DFT results

## InMnSn (space group #129)
PBEsol results
frequency of the lowest Γ-point optical mode (negative values denote imaginary frequencies): 67.16 cm^-1